With r2SCAN, we obtain for the Ba_i⁰ defect in BaScIrO6 (P312) (27-atom cell, from the pure elements) (remark: doubtful) a defect formation energy of -5.4 eV.
With PBEsol, we obtain for a thin film exposing the (110) face of Ta8Zn (about 14 Å thick, with Zr for the outermost Ta) a work function of 4.4 eV.
With HSE06, we obtain for the V_O⁰ defect (site 3 of 4) in Be2La2O5 (C2/c) (36-atom cell) a mean outward shift of the defect site's first shell of neighbours of 0.011 Å and a largest shift of a host atom of 0.048 Å.
With HSE06, we obtain for a (001) slab of Pd2Ag5 (C2/c) (3.7 Å film) (remark: doubtful: it includes the strain energy of another functional's geometry) a surface energy of 1.1 J/m2.
With r²SCAN+SOC, we obtain for the W_Mo⁰ defect (next to 12 Al) in WMo3Cu2Al10 (Cmmm) (32-atom cell, from the pure elements) a defect formation energy of 0.7 eV.
With PBEsol, we obtain for RhAuCuZn (F-43m) (remark: without LO-TO splitting) a top optical phonon of 210 cm-1.
Calculations on the (11-20) surface of KOsF6 (R-3) (11.3 Å film) with HSE06 yield a calculated band gap of 3.5 eV.
Calculations on a (100) slab of GaB2As2Sb (Imm2) (3.5 Å film) with HSE06 yield an ionization energy of 5.4 eV.
With PBEsol, we obtain for a (110) slab of HfTiMoPd (P4mm) (4.6 Å film) a work function of 4.3 eV.
With r2SCAN, we obtain for the As_Pd defect in pyrite-type palladium pernitride (1 in 16) (remark: doubtful) a substitution energy of 2.3 eV.
Calculations on barium zincate (BaZnO2) (P3_121) with HSE06 yield a shear modulus (Hill average) of 37.17 GPa, a Young's modulus (Hill average) of 98.23 GPa, an elastic constant C11 of 140.6 GPa, an elastic constant C12 of 73.27 GPa, an elastic constant C13 of 66.32 GPa and an elastic constant C33 of 132.6 GPa.
Calculations on the (10-10) surface of ScAl5N6 (P31m) (14.3 Å film) with PBEsol yield an ionization energy of 6.0 eV.
Calculations on the Te_i⁰ defect in Y6ZnTe3S2 (C2/m) (36-atom cell) with HSE06 (remark: doubtful: a label or description may not fit the structure that was computed) yield a density of states within about 0.4 eV of the Fermi level of 0.367 states/eV per atom.
With PBEsol, we obtain for Rb2CdNiF6 (Fm-3m) (remark: not the ground state) a largest spin moment on one atom of 1.664 μB.
With HSE06, we obtain for the V_Au⁰ defect (14-fold site) in Mg2Au4CuSn (R-3m) (32-atom cell, from the pure elements) (remark: doubtful: it includes the strain energy of another functional's geometry) a defect formation energy of 0.3 eV.
Calculations on the (010) surface of CsHgFCl2 (P21/m) (4.5 Å film) with sX-LDA (remark: doubtful: the cells may differ in a second way, such as a distortion that only some of them made, so their differences needn't come from the stated change) yield an electron affinity of 2.9 eV.
With N12-SX, we obtain for a (010) slab of Al3BP3As (Pmm2) (9.3 Å film) a calculated smallest direct gap of 1.457 eV.
With HSE06, we obtain for Ti5Cu3 (Im-3m) an energy of formation of 0.1 eV/atom.
Calculations on a (100) slab of IrCo7Ni2 (C2/m) (18.7 Å film) with HISS yield a net moment of 1.6 μB/atom.
With MACE-MPA-0 (machine-learned potential), we obtain for BiSb3O2S4 (Cm) an energy of formation of -0.6 eV/atom.
With PBEsol, we obtain for the Ni_Co defect in TaCo3 (P6_3/mmc) (1 in 18) (remark: doubtful: the average over energy may be far from the value at the Fermi level itself, and can even change the other way) a density of states within about 0.4 eV of the Fermi level of 1.058 states/eV per atom.
Calculations on CsRbOsO4 (I-4) with SevenNet-0+D3(BJ) (machine-learned potential) (remark: doubtful: it relaxed to a cell whose proportions differ from the given one's by over 8%) yield a lowest optical phonon at the zone centre (negative if imaginary) of -32.50 cm⁻¹.
With HSE12s, we obtain for the (11-20) surface of HfZrBiSb (P-3m1) (8.2 Å film) a calculated band gap of 0.0 eV.
With r2SCAN, we obtain for HfWTi2O8 (Cmmm) a volume of 11 Å³/atom.
Calculations on the Se_Cl defect (site 2 of 2) in rubidium chloride (RbCl) (R3m) (1 in 14) with PBEsol yield a net spin moment of the cell of 1 μB.
With LAK, we obtain for MgTl2SiSe4 (I-42m) a mean electron mass of 0.35 m_e.
Calculations on a (11-20) slab of NiPt (P3m1) (5.3 Å film) with r2SCAN yield a calculated band gap of 0.0 eV. Experiment gives bulk Pt0.5Ni0.5 (alloy, disordered fcc, Fm-3m) a band gap of 0 eV (a metal, no gap).
With r2SCAN, we obtain for a (100) slab of InAlPAs (Pmn2_1) (8.2 Å film) an electron affinity of 3.9 eV.
With MACE-MPA-0 (machine-learned potential), we obtain for Sc4GaGeC2 (P-6m2) a bulk modulus of 84 GPa.
Calculations on the Br_O defect (next to 1 Ge and 2 Si) in GeSiO4 (Cmmm) (1 in 16) with B1WC (remark: doubtful: a hybrid seldom loses a moment, so this one has probably kept a false state from its start) yield a calculated widest gap near the Fermi level of 2.533 eV, a calculated gap between filled and empty levels of 0.000 eV, a net spin moment of the cell of 0.000 μB and a largest spin moment on one atom of 0.000 μB.
Calculations on a neutral Ba vacancy (14-fold site) in Ba3InSe4Cl (I4/mcm) (36-atom cell) with N12 (remark: doubtful: the moment doesn't fit the electron count, so bands are partly filled on this k-mesh) yield a net spin moment of the cell of 1.728 μB and a largest spin moment on one atom of 0.083 μB.
With r2SCAN, we obtain for the Cd_Na defect in NaAgF2 (P6_3/mmc) (1 in 8) a reflectance at 589 nm of 3.041 %, a refractive index at 589 nm of 1.421, an extinction coefficient at 589 nm of 0.032, a refractive index at 193 nm of 1.552 and an extinction coefficient at 193 nm of 0.576.